We ran DFT-PBEsol on vanadium aluminum fluoride (VAl₂F₄) (#139) (lattice fixed to that of VTl₂F₄) and found that its average Al-site bond length (9 nearest neighbors) is 2.947 Å.